Crystal & System & Method & Remark & Bond dissociation energy D_0 [eV] \\
\hline
gas-phase bond fission of CH2FCF3 yielding CH2FCF2 + F & parent molecule: 1,1,1,2-tetrafluoroethane & ωB97M-V//ωB97X-D3(BJ) & not checked against measurements & 5.39 \\